Crystal, System, Method, Remark, Result
the gas-phase reaction SnMe3(vinyl) → SnMe3 + vinyl, -, ωB97M(2)//PBE0-D3(BJ), not checked against measurements, bond dissociation enthalpy at 298 K 330.1 kJ/mol
gas-phase reaction NF2Cl → NF2 + Cl, -, PBE0-D3(BJ), not checked against measurements, bond dissociation enthalpy at 298 K 141.2 kJ/mol; reaction entropy at 298 K and 1 bar 133 J/(mol K)
gas-phase reaction Cu(acac)(PEt3) → Cu(acac) + PEt3, acac: acetylacetonato, ωB97M-V//PBE0-D3(BJ), this method missed its lab check, bond dissociation enthalpy at 298 K 176.3 kJ/mol; Gibbs energy of reaction at 298 K and 1 bar 129 kJ/mol; Gibbs energy of reaction at 500 K and 1 bar 93 kJ/mol; Gibbs energy of reaction at 700 K and 1 bar 58 kJ/mol
gas-phase reaction ZnCl2(C2H4) → ZnCl2 + C2H4, -, CCSD(T)//PBE0-D3(BJ), not checked against measurements; a ligand is only loosely held, bond dissociation enthalpy at 298 K 35.3 kJ/mol
gas-phase reaction Pt(PMe3)4 → Pt(PMe3)3 + PMe3, -, ωB97M(2)//PBE0-D3(BJ), not checked against measurements, bond dissociation enthalpy at 298 K 113.9 kJ/mol
gas-phase reaction ZnMe(OEt) → Zn(OEt) + Me, -, PBE0-D3(BJ), the same calculation in ωB97M-V missed its lab check, bond dissociation enthalpy at 298 K 305.4 kJ/mol; reaction entropy at 298 K and 1 bar 142 J/(mol K)
gas-phase reaction Zr(tBu)(NMe2)3 → Zr(NMe2)3 + tBu, -, ωB97M(2)//PBE0-D3(BJ), not checked against measurements, bond dissociation enthalpy at 298 K 263.9 kJ/mol
gas-phase reaction HfMe3 → HfMe2 + Me, -, ωB97M-V//PBE0-D3(BJ), not checked against measurements, bond dissociation enthalpy at 298 K 300.6 kJ/mol; Gibbs energy of reaction at 298 K and 1 bar 260 kJ/mol; Gibbs energy of reaction at 500 K and 1 bar 231 kJ/mol; Gibbs energy of reaction at 700 K and 1 bar 203 kJ/mol
the gas-phase reaction Cu(NEt2) → Cu + NEt2, -, r²SCAN-D4//PBE0-D3(BJ), not checked against measurements, bond dissociation enthalpy at 298 K 199.4 kJ/mol
gas-phase reaction Ir(acac)(CO)2 → Ir(CO)2 + acac, acac: acetylacetonato, CCSD(T)//PBE0-D3(BJ), not checked against measurements; spin-orbit coupling is treated only roughly, bond dissociation enthalpy at 298 K 439.6 kJ/mol
gas-phase reaction SiCl3(hmds) → SiCl3 + hmds, hmds: bis(trimethylsilyl)amido, ωB97M-V//PBE0-D3(BJ), not checked against measurements, bond dissociation enthalpy at 298 K 479.1 kJ/mol; Gibbs energy of reaction at 298 K and 1 bar 412 kJ/mol; Gibbs energy of reaction at 500 K and 1 bar 366 kJ/mol; Gibbs energy of reaction at 700 K and 1 bar 320 kJ/mol
gas-phase reaction AlCl3(AsH3) → AlCl3 + AsH3, -, ωB97M(2)//PBE0-D3(BJ), this method missed its lab check, bond dissociation enthalpy at 298 K 61.0 kJ/mol
gas-phase reaction BH2I → BHI + H, -, CCSD(T)//PBE0-D3(BJ), not checked against measurements, bond dissociation enthalpy at 298 K 431.7 kJ/mol
gas-phase reaction Cd(OtBu)2 → Cd(OtBu) + OtBu, -, ωB97M-V//PBE0-D3(BJ), not checked against measurements, bond dissociation enthalpy at 298 K 294.8 kJ/mol; Gibbs energy of reaction at 298 K and 1 bar 240 kJ/mol; Gibbs energy of reaction at 500 K and 1 bar 199 kJ/mol; Gibbs energy of reaction at 700 K and 1 bar 159 kJ/mol
gas-phase reaction CoCl3 → CoCl2 + Cl, -, r²SCAN-D4//PBE0-D3(BJ), -, bond dissociation enthalpy at 298 K 244.1 kJ/mol
gas-phase reaction Co(MeCp)(C2H4)2 → Co(MeCp)(C2H4) + C2H4, -, CCSD(T)//PBE0-D3(BJ), a large T1 diagnostic, bond dissociation enthalpy at 298 K 119.9 kJ/mol
gas-phase reaction GeCl3(NHtBu) → GeCl3 + NHtBu, -, ωB97M-V//PBE0-D3(BJ), not checked against measurements, bond dissociation enthalpy at 298 K 328.3 kJ/mol; Gibbs energy of reaction at 298 K and 1 bar 270 kJ/mol; Gibbs energy of reaction at 500 K and 1 bar 229 kJ/mol; Gibbs energy of reaction at 700 K and 1 bar 187 kJ/mol
the gas-phase reaction GeBr4 → GeBr3 + Br, -, CCSD(T)//PBE0-D3(BJ), -, bond dissociation enthalpy at 298 K 302.7 kJ/mol
gas-phase reaction MnCl3 → MnCl2 + Cl, -, ωB97M-V//PBE0-D3(BJ), -, bond dissociation enthalpy at 298 K 159.8 kJ/mol; Gibbs energy of reaction at 298 K and 1 bar 128 kJ/mol; Gibbs energy of reaction at 500 K and 1 bar 106 kJ/mol; Gibbs energy of reaction at 700 K and 1 bar 84 kJ/mol
gas-phase reaction GeMeF3 → GeF3 + Me, -, PBE0-D3(BJ), -, bond dissociation enthalpy at 298 K 351.5 kJ/mol; reaction entropy at 298 K and 1 bar 160 J/(mol K)
gas-phase reaction InMe2(NSi2H6) → InMe2 + NSi2H6, NSi2H6: disilylamido, CCSD(T)//PBE0-D3(BJ), not checked against measurements, bond dissociation enthalpy at 298 K 371.0 kJ/mol
gas-phase reaction BCl2(NH2) → BCl(NH2) + Cl, -, PBE0-D3(BJ), not checked against measurements, bond dissociation enthalpy at 298 K 497.3 kJ/mol; reaction entropy at 298 K and 1 bar 143 J/(mol K)
gas-phase reaction MnBr → Mn + Br, -, CCSD(T)//PBE0-D3(BJ), -, bond dissociation enthalpy at 298 K 279.3 kJ/mol
gas-phase reaction BiMe2(NH2) → BiMe2 + NH2, -, ωB97M(2)//PBE0-D3(BJ), not checked against measurements, bond dissociation enthalpy at 298 K 239.8 kJ/mol